Calculated properties

α-cristobalite SiO2(101) with 4.9 single silanols per nm², reaction O-TiBr3* + H2O → O-TiBr2(OH)* + HBr (co-reactant's ligand exchange; following O-H* + TiBr4 → O-TiBr3* + HBr; the grafted Ti is bonded to one O of the surface), 1.63 nm² cell by r2SCAN+rVV10 => Ti-O distance at the transition state (a bond that the reaction forms) 1.84 Å, H-O distance at the transition state (a bond that the reaction forms) 1.03 Å, H-Br distance at the transition state (a bond that the reaction forms) 1.70 Å, O-H distance at the transition state (a bond that the reaction breaks, shorter of two) 1.19 Å, O-H distance at the transition state (a bond that the reaction breaks, longer of two) 1.50 Å, Ti-Br distance at the transition state (a bond that the reaction breaks) 3.61 Å
bare monoclinic HfO2(-111), ordered monolayer of the phosphonic acid C6H2F5O3P (R-PO(OH)2 → RPO3H* + H*, R = pentafluorophenyl, H* on a surface anion) by optB88-vdW on rev-vdW-DF2 geometries (remark: this kind of calculation missed its lab check; at one density or more, protons moved, so the layer isn't quite the equation's product) => packing density with the lowest energy per molecule (out of 2.29 and 3.44) 2.29 molecules/nm²